Computed values

According to PET-MAD-S 1.6 (machine-learned potential), substitutional In on the Al site (site 1 of 3) in TiAl5 (C2/m, monoclinic) (1 in every 30 substituted) has a substitution energy of 0.74 eV.
According to MS-B86bl, a neutral vacant Al site in ScRhGaAl4 (P4/mmm, tetragonal) (28-atom host supercell) has a density of states within about 0.4 eV of the Fermi level of 0.352 states/eV per atom.
According to r2SCAN, a neutral vacant Zn site in ordered Mg0.5Zn0.5TiPd2 (R-3m, rhombohedral) (32-atom supercell, referenced to the pure elements) has a formation energy of 1.95 eV.
At the B3PW91 level, substitutional Te on the Br site in CsGeBiBr6 (P312, trigonal) (1 in every 18 substituted) shows a calculated widest gap near the Fermi level of 1.881 eV, a calculated gap between filled and empty levels of 1.742 eV, a net spin moment of the cell of 1 μB and a largest spin moment on one atom of 0.545 μB.
At the rMS-RPBEl level, TiMoC2 (R-3m, rhombohedral) shows a density of states within about 0.4 eV of the Fermi level of 0.336 states/eV per atom.
According to TM, Sr2WO4 (Fmmm, orthorhombic) has a volume of 14.2 Å³ per atom.
According to HSE06, Cd substituting for Cu in B2 PdCu (Pm-3m) (1 in 16) (remark: doubtful) has a density of states within about 0.4 eV of the Fermi level of 0.242 states/eV per atom.
According to HSE06, ordered SrPd2P0.5As1.5 (P-4m2, tetragonal) has a density of states within about 0.4 eV of the Fermi level of 0.410 states/eV per atom.